Calculated properties

formula & theory & remark & refractive index at 1550 nm \\
\hline
amorphous Ge44Te29Se27 & r2SCAN with HSE06's shift & a learned potential made the glass & 4.120 \\